c-boron monophosphide by r2SCAN => total magnetic moment per atom 0.0 μ_B/atom
Fe₆Ni₅Rh (space group Cmmm) by r2SCAN => total magnetic moment per atom 1.8 μ_B/atom
SrPtO₃ (space group Cmcm) by HSE06 => calculated band-gap energy 2.9 eV
Li4TiO4 (space group Cmcm) by HSE06 => total magnetic moment per atom 0.0 μ_B/atom
Sc₂GeS (space group I4₁/amd) by r2SCAN => bulk modulus B 90 GPa
Cd₅Se₄S (space group R3m), temperature: 300 by r2SCAN => lattice contribution to the thermal conductivity at 300 K, maximized over direction (Boltzmann equation, r2SCAN functional) 6.82 W/(m K), isotropic average of the lattice thermal conductivity tensor at 300 K without isotopic disorder (phonon Boltzmann equation, r2SCAN meta-GGA) 6.75 W/(m K), four-phonon scattering rate of heat-carrying phonons normalized to their total rate at 300 K (Boltzmann equation, r2SCAN functional) 39.0 %, phonon MFP at 50% of cumulative κ_L at 300 K from the Boltzmann transport equation with r2SCAN 169.1 nm, κ_L along a at 300 K (BTE, r2SCAN) 6.52 W/(m K), component of the lattice thermal conductivity tensor along b at 300 K (DFT-r2SCAN, BTE) 6.52 W/(m K)
Cu₃TaTe₂S₂ (space group Cmm2) by r2SCAN => bulk modulus B 39 GPa
pyrite-type zinc diselenide, bands: hse06, direction: fastest, kelvin: 300, field: 100, length: 50, deformation: 0.5 by ensemble Monte Carlo (on r2SCAN's valleys corrected by HSE06, with an input set by hand) (remark: with an input chosen by hand, with couplings borrowed from higher states) => electron mobility parallel to the electric field (Monte Carlo) 95 cm² V⁻¹ s⁻¹
Sc₃N₂S (space group P6₃/mmc), (202̄1) face by r2SCAN+rVV10 => surface energy 1.8 J/m2
Cu₂TeS (space group P4̄m2), (111) face by r2SCAN => work function 5.3 eV
PbSnO4 (space group P21212) by r2SCAN+rVV10 => calculated min. direct gap 0.54 eV
LiPmTe₂ (space group P3m1) by HSE06 => average volume per atom 33 Å3/atom
ScRhH3 (space group Pm-3m) by r2SCAN => crystal density 5.75 g/cm³, energy above the lowest-energy combination of other phases 105 meV per atom, cohesive energy 3.81 eV/atom, N(E_F) 0.42 per eV per atom
Mg₃ZnS₄ (space group P4̄3m) by r2SCAN => lattice contribution to the thermal conductivity at 300 K, maximized over direction (Boltzmann equation, r2SCAN functional) 17.71 W/(m K)
Ta₄Ru (space group R3̄m) by r2SCAN => G-modulus 85 GPa, Young's modulus E 226 GPa
Fe₁₃Co₂ (space group C2/m) by r2SCAN => imaginary part of the interband dielectric function averaged over 800–2500 nm 22.2, spectrally averaged (700–1350 nm) volume-normalised absorption of a small nanosphere in water 5.9 μm² per μm³, spectrally averaged (400–700 nm) volume-normalised absorption of a small nanosphere in water 14.8 μm² per μm³
Zr₈O₂N₃ (space group C2/m) by r2SCAN => phonon MFP at 50% of cumulative κ_L at 300 K from the Boltzmann transport equation with r2SCAN 55.6 nm, four-phonon scattering rate of heat-carrying phonons normalized to their total rate at 300 K (Boltzmann equation, r2SCAN functional) 3.0 %
half-Heusler MgPtSb by PBEsol => G-modulus 38 GPa, Young's modulus E 102 GPa
strontium metatantalate (space group Pbcn) by HSE06 => total magnetic moment per atom 0.0 μ_B/atom
Cu₃AsSe₄ (space group Pmn2₁) by r2SCAN => average volume per atom 21 Å3/atom
NiBe₂ (space group I4/mmm) by r2SCAN => root mean square Fermi velocity 7.17 10⁵ m/s
B3 beryllium telluride by derived from AMSET without the carriers' screening of phonons (r2SCAN's bands fitted to HSE06's, with spin-orbit coupling), and from the phonons' Boltzmann equation (r2SCAN+rVV10) => dimensionless figure of merit at 600 K, optimized over hole concentration, with the phonon thermal conductivity scaled from 300 K 0.0313
Ga₂GeTe (space group I4̄2d), (211) face by r2SCAN+rVV10 => surface energy 0.8 J/m2
Sr₄Cu₃Si (space group P6̄m2) by r2SCAN+rVV10 => crystal density 3.83 g/cm³, energy above the lowest-energy combination of other phases 9 meV per atom, cohesive energy 3.32 eV/atom, N(E_F) 0.58 per eV per atom
MgFeCrO₄ (space group Imma) by r2SCAN+U => largest atomic magnetic moment 4.01 μ_B, magnetization 0.31 T, energy of the lowest non-ferromagnetic order relative to the ferromagnetic state -38 meV per magnetic atom
Al₄Te₂Se₃ (space group C2/m) by r2SCAN+rVV10 => average volume per atom 22 Å3/atom
La₂ZrO₅ (space group Pnma) by r2SCAN => enthalpy of formation -3.7 eV/atom
CuZnW₂O₈ (space group P1) by harmonic phonons (r2SCAN+U, with PBEsol+U's Born charges) => lowest optical phonon frequency at Γ from r2SCAN+U (negative if imaginary) 83 cm-1, mean phonon wavenumber at the r²SCAN+U level 381 cm-1, zero-point vibrational energy (ZPVE) calculated with r2SCAN+U 70.8 meV per atom, phonon ω_max (r2SCAN+U) 924 cm-1, harmonic volumetric heat capacity at 298 K (r2SCAN+U) 2.781 MJ/(m³·K)
Ba3Co(CN)3 (space group P63/m), (0001) surface, no spin by r2SCAN => surface energy 0.6 J/m2
lithium metatitanate (space group C2/m) by r2SCAN => total magnetic moment per atom 0.0 μ_B/atom
Li₂PdIn (space group F4̄3m), wavelength: 532, thickness: 10 by PBEsol, from the optical spectrum => Drude plasma frequency 7.22 eV
Ba₂Nb₂O₇ (space group P1̄), (001) face by r2SCAN => surface energy 0.4 J/m2